Simulation summary

Crystal; Space group; System; Theory; Quadrupole coupling eQVzz/h of ³⁵Cl [MHz]; Field-gradient asymmetry η; Net spin on the atom (in its Voronoi cell) [electrons]; Net s spin on the atom (in its PAW sphere) [electrons]; Net p spin on the atom (in its PAW sphere) [electrons]; Net d spin on the atom (in its PAW sphere) [electrons]
4H-SiC; P63mc; Cl on C's site next to N on C's site, 4H polytype, charge +1, spin 1/2, on the hexagonal site of C and the hexagonal site of C, about C1 symmetry, nucleus: Cl with 3 Si at 2.21 to 2.43 Å, part of the defect, 2.43 Å from the atom with the most spin; HSE06; 22.0; 0.75; 0.020; 0.005; 0.006; 0.003